Computed values

DFT (PBEsol) predicts that Cd substituting for Ag in YAgS2 (P3m1) (1 in 9) has a substitution energy of 0.78 eV.